Computed values

According to HSE06, substitutional Zr on the Mo site with an adjacent H adatom in freestanding single-layer 2H-MoTe₂ (remark: the same atoms are lower as another defect; not checked against measurements) has a binding energy E_b (positive if bound) for neutral pair from neutral constituents of 1.19 eV.